Within HSE, Al8N7As [Fmm2] is found to have an effective mass of electrons of 0.31 m_e.
Ta4W3Ru [Fmmm] was studied in GGA-PBEsol, where its density of states within about 0.4 eV of the Fermi energy equals 0.491 states/eV per atom and its energy relative to the ordered Pmmm structure equals -0.597 meV/atom.
Within HISS+SOC, Pt2Sn5 [R-3m] is found to have an atomic volume of 23.2 Å³ per atom.
Within r²SCAN, LaCu2Ga [P63/mmc] is found to have a density of states within about 0.2 eV of the Fermi energy of 0.778 states/eV per atom.